Simulation summary

| formula | symmetry | system | theory | remark | result | measured |
|---|---|---|---|---|---|---|
| C₈Si₅Ta₃ | Pm, #6 | Vac_Ta× (site 2 of 3), pure-element reservoirs, 32-atom supercell | PET-OMat-S (machine-learned potential) | - | formation energy 2.2 eV | - |
| MnPd3Au2Ni6 | Pmm2 | - | MACE-MPA-0 (machine-learned potential) | - | ΔH_f 0.1 eV per atom | - |
| GdO₄Pd₂ | I4₁/a, #88 | Vac_O×, pure-element reservoirs, 28-atom supercell | GGA-PBEsol | - | formation energy 2.5 eV | - |
| Pb₇S₂Se₂Te₃ | P1̄, #2 | - | AM05 | - | calculated minimum vertical band gap 0.492 eV | - |
| In2Ga2S3Se | R3m | neutral Se vacancy, 32-atom cell, from the pure elements | r2SCAN+D4 | - | formation energy 3.4 eV | - |
| Co₃Pt | Fmmm, #69 | - | MACE-MPA-0 (machine-learned potential) | - | Voigt–Reuss–Hill shear modulus 113.7 GPa; Young's modulus (Voigt–Reuss–Hill average) 291.9 GPa; elastic stiffness constant C11 329.2 GPa; elastic stiffness constant C12 176.6 GPa; elastic stiffness constant C13 168.0 GPa; elastic stiffness constant C33 348.4 GPa | - |
| HfSi₂ (hafnium disilicide) | P6₂22, #180 | (112̄0) slab, d_slab = 10.6 Å | DFT-LDA | - | average DOS within approximately ±0.2 eV of the Fermi level 0.506 states/eV per atom | - |
| HgO₂Sr | R3̄m, #166 | - | HSE06 hybrid DFT | - | CBM effective mass 0.58 m₀ | - |
| Hg₄Mg₂SSe₅ | P1, #1 | - | r2SCAN+rVV10+SOC | - | V/N 27 Å³ per atom | - |
| AgCu₉ | P4/mmm, #123 | - | PET-OMAD-S (machine-learned potential) | - | elastic stiffness constant C44 81.20 GPa; ν_H 0.353; polycrystalline longitudinal sound velocity 4.717 km s⁻¹; transverse sound velocity v_t of the polycrystalline aggregate 2.248 km s⁻¹; Debye temperature from elastic wave velocities 329.7 K | - |
| F₃Na₂O₄SV | P1̄, #2 | Va_V× (site 1 of 2), pure-element reservoirs, 44-atom supercell | r2SCAN+rVV10 | doubtful: it includes the strain energy of another functional's geometry | formation energy 7.7 eV | - |
| PtSSe | R3̄m, #166 | I_Se, 1 of 8 replaced | HSE06+D3(BJ) | - | calculated largest eigenvalue gap in the neighborhood of the Fermi level 0.288 eV; calculated occupied-unoccupied gap 0.000 eV | - |
| CuGa₅Te₈ | P4̄2m, #111 | Vac_Ga× (site 2 of 2), pure-element reservoirs, 28-atom supercell | r2SCAN meta-GGA | - | formation energy 2.3 eV | - |
| monazite-type calcium sulfate | - | - | HSE06 hybrid DFT | - | ΔH_f -2.3 eV per atom | CaSO4 (Cmcm): formation enthalpy = -1434.5 kJ/mol (298 K, anhydrous) |
| BrF₂GeNa | P2₁/m, #11 | - | GGA-PBEsol | doubtful: it relaxed to a cell whose proportions differ from the given one's by over 8% | ΔH_f -1.9 eV per atom | - |
| AlGa₂In₃N₆ | P2, #3 | - | r2SCAN meta-GGA | - | calculated largest eigenvalue gap in the neighborhood of the Fermi level 1.125 eV; calculated occupied-unoccupied gap 1.125 eV | - |
| PtSSc₆Se | P6̄, #174 | - | DFT-LDA | - | calculated energy gap 0.0 eV | - |
| GeHfO₈Sn₂ | Immm, #71 | - | GGA-PBEsol | - | strong-absorption onset (α = 10 μm⁻¹) 3.934 eV; reflectance at 589 nm 15.66 %; real part of the complex refractive index at 589 nm 2.310; extinction coefficient at 589 nm 0.025; real part of the complex refractive index at 193 nm 2.553; extinction coefficient at 193 nm 1.002 | - |
| AsBa₂ | Fm3̄m, #225 | - | GGA-PBEsol | - | ΔH_f -0.9 eV per atom | - |
| La8AsP2NS3 | C2/m | - | r2SCAN meta-GGA | - | V/N 28 Å³ per atom | - |
| Ir₄MgY | F4̄3m, #216 | Pt_Ir, 25% Pt substitution | DFT-LDA | - | average DOS within approximately ±0.4 eV of the Fermi level 0.720 states/eV per atom | - |
| CaIrO₃ (calcium iridate) | P6₃22, #182 | Rh_Ir, 1 of 6 replaced | PET-OMAD-S (machine-learned potential) | - | substitution energy -0.3 eV | - |
| Co₂Ge₅Ni₂Si₃ | Cm, #8 | Vac_Ge× (next to 2 Co, 2 Ge, 2 Ni and 5 Si), pure-element reservoirs, 36-atom supercell | HSE06 hybrid DFT | doubtful: it includes the strain energy of another functional's geometry | formation energy 1.4 eV | - |
| NbW2Mo3 | Cmmm | (010) surface, 9.5 Å film | r2SCAN meta-GGA | - | mean nearest-neighbour distance 2.658 Å; separation of the film's two opposite outermost atomic planes 7.703 Å; shortest interatomic distance d_min 2.619 Å | - |